DFT results

At the rev-vdW-DF2 level, the transition state for diffusion of Cl into the Si-terminated tetragonal MoSi2(112) surface (Cl areal density 1.2 × 10¹⁴ cm⁻², lowest-energy subsurface site no deeper than 2.15 Å ↔ lowest-energy site at 2.15–4.3 Å depth) (remark: the saddle leads to a state with a displaced host atom) shows a nearest-neighbor Cl–Mo distance of 2.27 Å.